With rev-vdW-DF2, we obtain for CH3C(C)CHC(ads) on Ru(0001) a net Bader charge of the adsorbate of -0.96 e, a work function change upon adsorption at one adsorbate per 1.02 nm² of -0.51 eV and a highest harmonic wavenumber of the adsorbate of 3041 cm-1.